First-principles data

Experimentally, unstrained CrPt3 (Cu3Au type, Pm-3m) has a saturation moment per atom of 0.545 μB (0 K, ordered state). We ran BEEF-vdW on L12-ordered CrPt3 (-0.75% biaxial strain in the (001) plane) and found that its net magnetic moment μ is 0.7 μ_B/atom. We ran HISS on Pd7Ni (Fm-3m) (remark: without LO-TO splitting) and found that its highest Γ-point phonon frequency is 243 cm^-1. When SnTi3C2Ge2 (Pmm2) is calculated with SevenNet-0 (machine-learned potential) (remark: doubtful: it relaxed to a cell whose proportions differ from the given one's by over 8%), the volume is 19 Å^3/atom. When pyrochlore Lu2Hf2O7 (Fd-3m) is calculated with DFT-r2SCAN, the direction-averaged optical dielectric constant is 4.279, the n_∞ (orientational average) is 2.069 and the n_e − n_o is 0.000.